DFT results

Q: What does RPBE give for diffusion of the interstitial B along the coincidence interface of Al3Sc(111) with Ta-terminated WC-type TaN(0001) (matched at 1:4 surface cells, rotated by 0°, TaN strained by -1.6% and -1.6%) (remark: the same calculation in r2SCAN missed its lab check; an idealized interface)?
A: The E_segr vs the same defect in bulk Al3Sc (<0 = bound) is -0.76 eV.

Task: estimate the DFT-r2SCAN result for diffusion of the pair of substitutional Mg and a vacancy on Al sites along the Σ5 (310)[001] symmetric tilt grain boundary in L12 Al3Sc (remark: not checked against measurements).
Answer: E_segr vs the same defect in bulk Al3Sc (<0 = bound) -1.38 eV

Task: estimate the DFT-r2SCAN result for diffusion of the pair of substitutional Cl and a vacancy on Al sites along the coincidence interface of Al3Sc(111) with Si-terminated 3C-SiC(111) (matched at 4:13 surface cells, rotated by 13.9°, SiC strained by 4.1% and 4.1%) (remark: this method missed its lab check; an idealized interface).
Answer: E_segr vs the same defect in bulk Al3Sc (<0 = bound) -2.28 eV

Q: What does RPBE give for diffusion of the interstitial C along the coincidence interface of Al3Sc(111) with N-terminated TiN(111) (matched at 1:4 surface cells, rotated by 0°, TiN strained by -3.4% and -3.4%) (remark: the same calculation in r2SCAN missed its lab check; an idealized interface)?
A: The E_segr vs the same defect in bulk Al3Sc (<0 = bound) is -0.10 eV.